1. OH-terminated amorphous Al2O3 (7.2 OH nm⁻²), reaction C4H4N* + H* → pyrrole at a full inhibitor layer of pyrrole (bound by pyrrole + OH* → C4H4N* + H2O; 2.7 per nm²), 1.11 nm² of surface per supercell: transition-state theory on optB88-vdW//r2SCAN+rVV10 (remark: r2SCAN+rVV10 missed its lab check on layers' densities and losses; one patch of a glass that a learned potential made; the slab has a lower form) log10 of the net rate per site in s⁻¹, ignoring competing reactions (150 °C) 7.5, log10 of the net rate per site in s⁻¹, ignoring competing reactions (250 °C) 8.6, log10 of the net rate per site in s⁻¹, ignoring competing reactions (350 °C) 9.3, log10 of the net rate per site in s⁻¹, ignoring competing reactions (450 °C) 9.8
2. OH-terminated amorphous SiO2 (4.1 OH nm⁻²), reaction [C2H3O2]* + Ru(tmm)(CO)3 → [C2H3O2]Ru(tmm)(CO)2* + CO (Ru(tmm)(CO)3 = tricarbonyl(trimethylenemethane)ruthenium) at a full inhibitor layer of acetic acid (bound by AcOH + OH* → C2H3O2* + H2O; 3.4 per nm²), in-plane cell area 1.45 nm², pressure of the gas 10 Pa: transition-state theory on optB88-vdW//r2SCAN+rVV10 (remark: not checked against measurements; an unconfirmed saddle; one patch of a glass that a learned potential made; the slab has a lower form; with estimated vibrations) log10 of the net rate per site in s⁻¹, ignoring competing reactions (150 °C) -14.1, log10 of the net rate per site in s⁻¹, ignoring competing reactions (250 °C) -11.8, log10 of the net rate per site in s⁻¹, ignoring competing reactions (350 °C) -10.1
3. Al2O3 on Al0.25Ga0.75N(0001), O atom (bonded to 3 Al at 1.74 to 1.93 Å; 3.1 Å from the defect's centre; 1.2 Å into the amorphous Al2O3 from the interface at the N face (000-1) of Al0.25Ga0.75N) at an O vacancy with added 2 F (charge 0; 1.2 Å into the amorphous Al2O3 from the interface at the N face (000-1) of Al0.25Ga0.75N) in a stack: HSE06 ΔSCF (remark: atoms' shifts narrowly missed their lab check; one small model of the interface; the glass has partly ordered) core-level O 1s binding-energy shift (relative to the mean line inside the amorphous Al2O3 without the defect) 0.19 eV
4. otherwise H-covered Si(001)-2×1, band of the antisymmetric Ge-H stretch of GeH3 bonded to Ge (2 modes per cell) at the reacting site before the step GeH3* → GeH* + H2(g) (at the two atoms of one dimer (Ge-GeH3 and Ge-H)), 2.4 nm² cell: PBEsol mean length of the stretching bonds 1.536 Å
5. non-crystalline InGaZnO4 formed by cooling at 270 kelvin per picosecond, O atom (bonded to 2 In and 1 Ga; 3.77 Å from the defect) at an O vacancy (charge 0; the missing O was bonded to 1 In and 2 Zn; nearest metals Zn at 1.7 Å, Zn at 1.7 Å, In at 2.5 Å, Ga at 3.6 Å and Zn at 3.6 Å): r2SCAN (remark: such values missed their lab check; a learned potential made the glass) quadrupole coupling C_Q of ¹⁷O 4.42 MHz, field-gradient asymmetry η 0.63
6. an N vacancy near the interface of pseudomorphic Al0.25Ga0.75N on GaN(0001), 6.2 Å into the GaN from interface 2, the N face, (000-1), of GaN against Al0.25Ga0.75N, at a site bonded to 4 Ga: TASK (remark: one site in one model; the same calculation in HSE06 missed its lab check) effective correlation energy U (charge +2) -0.17 eV, effective correlation energy U (charge +1) 2.81 eV, effective correlation energy U (charge 0) 0.04 eV
7. half-Heusler MgPtSb [F-43m]: r2SCAN (remark: not checked against measurements) share of the projected density of states at the Fermi level (Sb p orbitals) 53 %
8. ScPt2Si [Cmcm], r2SCAN-relaxed structure, a < c < b: r2SCAN + spin-orbit coupling mean Fermi velocity 5.93 ×10⁵ m/s
9. hydroxylated (001) surface of anatase TiO2 with 4.7 terminal OH groups per nm², surface Ti atom (bonded to 5 O, and to N of the adsorbate; 1.4 Å below the adsorbate-free surface's top heavy atom) beside reacted Hf(NMe2)4 (turned into C8H25HfN4 (with H from the slab, on O and Ti)), coverage = 0.78/nm2: r2SCAN ΔSCF on r2SCAN+rVV10 geometries (remark: its lab check passed, but had no case like this; the real surface's full reconstruction is left out; other products may be lower; less sure for a transition metal in a compound) initial-state part of the Ti 2p3/2 shift (relative to the substrate's own line) -0.26 eV
10. gas-phase protolysis WH2Cp2 + HCOOH → WH2(HCOO)Cp + CpH: PBE0-D3(BJ)//ωB97X-D3(BJ) (remark: the same calculation in ωB97M-V missed its lab check on activation energies; the saddle lies below the separated products) activation enthalpy at 298 K (from separated reactants, singlet path) 127.0 kJ/mol
11. IrAl [Pm-3m], Ir antisite on the Al site: PBEsol + dilute-defect thermodynamics (remark: not checked against measurements; pairs of vacancies form at almost no cost in this crystal) effective (Arrhenius) formation energy at 300 °C (stoichiometric crystal) 2.72 eV, effective (Arrhenius) formation energy at 300 °C (0.2 at.% excess Al) 2.94 eV, effective (Arrhenius) formation energy at 300 °C (0.2 at.% excess Ir) 2.50 eV
12. reaction Ti(CH3)Cp2* → TiCp2* + CH3* on Al-terminated Al3Ti(110): RPBE//rev-vdW-DF2 (remark: this method puts whole depositions too far uphill; a bond is so stretched that an adsorbate may be little more than its pieces) reaction energy (each species adsorbed separately) 0.15 eV
13. bixbyite In2O3, N interstitial defect, charge +3, C2 symmetry, local vibrational mode: the highest of 3: RPBE at r2SCAN's lattice (remark: its lab check passed, but had no case like this) harmonic wavenumber 1189 cm-1
14. hydroxylated monoclinic ZrO2(-111), with 4.5 bridging OH per nm², reaction O-H* + Hf(NMe2)4 → O-Hf(NMe2)3* + HNMe2 (Hf(NMe2)4 = tetrakis(dimethylamido)hafnium) at a full inhibitor layer of trimethoxy(propyl)silane (bound by Si(nPr)(OMe)3 + H* → SiC5H13O2* + CH4O; 2.3 per nm²), less one molecule per cell,, 1.33 nm² cell: HSE06-D3(BJ)//r2SCAN+rVV10 (remark: not checked against measurements) transition-state energy (relative to the separated reactants) -2.19 eV, activation barrier (from the adsorbed state) 0.25 eV, shift of the transition-state energy by the inhibitor (inhibited less uninhibited surface, each at its best site) 0.51 eV, reaction energy (from the separated reactants to the adsorbed products) -3.00 eV, reaction energy (from the separated reactants to the separated products) -3.17 eV
15. gaseous Ta(NtBu)(NEtMe)3⁺, doublet, cation of: (tert-butylimido)tris(ethylmethylamido)tantalum (TBTEMT): ωB97X-D3(BJ) shortest Ta-N distance (center to ligand) 1.777 Å, longest Ta-N distance (center to ligand) 2.122 Å, smallest N-Ta-N angle 93 degrees, largest N-Ta-N angle 117 degrees
16. O-terminated TiN(111) with 1 ML O on the sites of the next N layer and H on 1/3 of the O atoms, reaction RuCp2 → C10H9Ru* + H* (by C-H scission; RuCp2 = bis(cyclopentadienyl)ruthenium), 0.93 nm² of surface per supercell: r2SCAN+rVV10 (remark: a structure isn't fully relaxed) H-O distance at the transition state (a bond that the reaction forms) 2.11 Å, C-O distance at the transition state (a bond that the reaction forms) 1.38 Å, C-H distance at the transition state (a bond that the reaction breaks) 1.37 Å, lower bound on the transition state's imaginary frequency 614 cm-1
17. Ni5Al3 [Cmmm], Al vacancy, with the a axis shorter than b: r2SCAN + transition-state theory with r2SCAN vibrations (remark: this method missed its lab check on diffusion in compounds; a lower path may exist) log10 of the defect's own diffusion coefficient in cm²/s at 300 °C (along a) -22.3
18. tetragonal (P42/nmc) phase of ZrO2 doped with Mg on 3.12% of cation sites, with 1.56% of the O sites vacant for charge compensation, epitaxial constraint: polar phase (001), biaxial strain -3%, orientation of lowest energy for this phase, 1 SQS, Zr31MgO63: LDA (remark: not checked against measurements) shortest edge of the pseudocubic cell 4.864 Å, middle edge of the pseudocubic cell 5.047 Å, longest edge of the pseudocubic cell 5.139 Å
19. gas-phase Ti(CH3)Cl3···BH3 adduct formed prior to ligand exchange to TiHCl3 and BH2CH3, total electron spin 0: PBE0-D3(BJ)//ωB97X-D3(BJ) (remark: not checked against measurements) enthalpy at 298 K relative to the separated reactants -76.5 kJ/mol
20. N-doped amorphous In-Ga-O (one N_O, In:Ga = 1:5), O site, d(Ga–O) = 1.82, 1.85 Å and d(In–O) = 2.13 Å in the defect-free cell: HSE06 (remark: a learned potential made the glass; not checked against measurements, and a related check on crystals missed; a single hole may be bound too weakly; one site in one model) transition level below conduction band (+1/0) 1.55 eV, transition level below conduction band (0/-1) 1.08 eV, transition level above valence band (+1/0) 1.48 eV, transition level above valence band (0/-1) 1.96 eV
21. OH-terminated amorphous HfO2 (6.7 OH nm⁻²), tricarbonyl(trimethylenemethane)ruthenium adsorbed on a full inhibitor layer of (dimethylamino)trimethylsilane (bound by SiMe3(NMe2) + H* → SiC3H9* + C2H7N; 2.5 per nm²), less one molecule per cell,, 1.19 nm² of surface per supercell: optB88-vdW//r2SCAN+rVV10 (remark: not checked against measurements; one patch of a glass that a learned potential made) molecular adsorption energy (negative if bound) -0.97 eV
22. reaction Nb(Cp)* → Nb* + (Cp)* on Si-terminated NbSi2(10-12): rev-vdW-DF2 (remark: a much lower path may exist; DFT didn't follow the whole path) Nb-C distance in the transition state (breaking bond) 3.68 Å, magnitude of the transition state's imaginary frequency (rigid slab) 45 cm-1, net Bader charge on the adsorbate in the transition state 0.00 e, zero-point correction to the forward barrier -0.06 eV
23. gaseous SnS, name: tin monosulfide: PBE0-D3(BJ)//ωB97X-D3(BJ) (remark: not checked against measurements) vertical ionization energy 9.41 eV, adiabatic ionization energy 9.09 eV, vertical electron affinity 0.87 eV, adiabatic electron affinity 1.01 eV, anion vertical detachment energy 1.05 eV
24. O2 interstitial in amorphous Ga-Zn oxide with a cation ratio of Ga:Zn = 1:5, charge -2, as a peroxide ion, with O bonded to Ga at 2.01 Å, Zn at 2.03 Å, Zn at 2.18 Å, and O bonded to Zn at 2.06 Å, Zn at 2.10 Å, Zn at 2.45 Å: r2SCAN (remark: a learned potential made the glass) O-O bond length 1.505 Å, highest harmonic wavenumber of the defect's atoms, with the host held 834 cm-1, mean Bader charge of that O -0.72 e